O-Hf2 dangling bond near the amorphous-HfO2/monolayer-WS2 heterointerface, 1.2 Å into the amorphous HfO2 from interface 1, total charge 0, reaction: O-H + H′2 → O-H′ + HH′ | HISS (remark: one path at one site in one model; not checked against measurements) | reactant-state energy measured from the neutral passivated site and a gas-phase H2 molecule at infinite separation 0.23 eV | energy of the activated complex (ref. charge-neutral passivated site alone and free H2) 1.60 eV | energy of the reaction end point, taking the isolated charge-neutral passivated site plus H2(g) as zero 0.23 eV